First-principles data

## Hf₃B₄ (#71)
GGA-PBEsol results
net moment: 0.00 μB/atom

## cubic Laves phase UIr₂, (100) surface
RPBE results
adsorption energy of H by RPBE: -0.58 eV
adsorption energy of S by RPBE: -2.026 eV
adsorption energy of H less that of S by RPBE: 1.44 eV

## TaW (#227)
r²SCAN results
density: 18.07 g/cm³
energy above competing phases: 39 meV/atom
cohesive energy: 8.03 eV/atom
states at Fermi level: 0.73 per eV per atom

## Zr₆C₃O₂ (#12), interstitial H atom (Hᵢ)
GGA-PBEsol results
binding energy of one added H atom: 0.65 eV
volume that one added H atom takes up: -0.5 Å³
change of the cell's net moment with one H atom added: 0.00 μB

## ScIn₃Al₈Sb₁₂ (#1)
HSEsol results
theoretical band gap with spin-orbit coupling: 1.45 eV
density: 4.70 g/cm³
energy above competing phases: 61 meV/atom

## MgZn₂Se₃ (#9), (010) surface
r²SCAN+rVV10 results
surface energy: 0.57 J/m2

## TiPt₂ (#71), (013) surface
the study of adsorption in HSE06+D4 (starting from r²SCAN's structures) results
adsorption energy of O by HSE06+D4: -1.912 eV

## Hg₂ZnTe₃ (#9), interstitial H atom (Hᵢ)
r²SCAN+rVV10, against HSE06's band edges results
formation energy of interstitial H⁺ at the valence-band top, from H2 gas: 1.10 eV

## TbMgGa3 (Cmcm)
r²SCAN results
volume: 20.5 Å³/atom

## orthorhombic perovskite LaInO₃
r²SCAN+rVV10 results
density-of-states mass of the electrons: 0.48 mₑ
density-of-states mass of the holes: 1.73 mₑ
electrons' least distance to the next band, among the states near their edge: 1.67 eV
electron mass in the lightest direction: 0.42 mₑ
electron mass in the heaviest direction: 0.52 mₑ
distance from the electrons' edge to the other spin's: 0.00 eV

## Ca₂Ge₃O₈ (#12)
r²SCAN results
shear modulus: 64 GPa
Young's modulus: 168 GPa

## AgZn₁₅O₁₂S₄ (#8)
r²SCAN results
remark: the magnetic order is undecided
largest atomic moment: 0.24 μB
magnetisation: 0.03 T
lead of parallel spins over the best other order: -5 meV per magnetic atom

## 1T-TiSe₂
r²SCAN+D4 results
bulk modulus: 34 GPa

## Ti₅₃AgC₂₇N₂₇ (#1)
r²SCAN results
net moment: 0.00 μB/atom

## LuAlO₃ perovskite, (121) surface
r²SCAN+rVV10 results
surface energy: 1.99 J/m2

## Li3Sr2Sn5 (Ibam), (101) surface
RPBE results
adsorption energy of COOH by RPBE: -0.83 eV
adsorption energy of HCOO by RPBE: -2.43 eV
adsorption energy of COOH less that of HCOO by RPBE: 1.593 eV